Q: What does GFN1-xTB (tight binding) give for ordered Ge0.8Si0.2 [Imma] (biaxially strained by -2.25% in the (010) plane)?
A: The energy relative to the unstrained cell is 10.02 meV/atom and the mean in-plane stress, positive in tension is -2.877 GPa.

Q: What does DFT (r2SCAN) give for BaCaF4 [P4/mmm] (+3% biaxial strain in the (001) plane)?
A: The energy relative to the unstrained cell is 9.690 meV/atom and the mean in-plane stress, positive in tension is 3.441 GPa.